HSE06 run on near-interface V_Ga-H defect in an Al2O3/GaN(0001) stack, 0.8 Å into the GaN from interface 1, the Ga face, (0001), of GaN against Al2O3 (remark: one site in one model; the defect moves or rebonds away from this site; includes a wider rearrangement of the stack; not checked against measurements) finished: passivation energy ΔE_pass w.r.t. molecular H2 at E_F − E_VBM = E_g/2 in GaN (< 0 if exothermic) = -2.49 eV
HSE06 run on bixbyite Sc2O3, sulfur interstitial migration, path: the lowest for long-range travel, charge +2 (remark: a rival form or path lies close; not checked against measurements) finished: volume of migration, defined as +∂E_m/∂p = -1.3 Å³, minimum ∂E_m/∂ε_biax over orientations, (001) plane, tensile strain positive = -146 meV/%, dE_m/dε for in-plane biaxial strain, (001) plane (ε > 0 in tension, max. over orientations) = 281 meV/%, minimum strain derivative of the migration barrier over orientations, uniaxial stress along [110] (tensile strain positive) = -72 meV/%, (∂E_m/∂ε)_max over orientations, uniaxial stress along [110], tension positive = 109 meV/%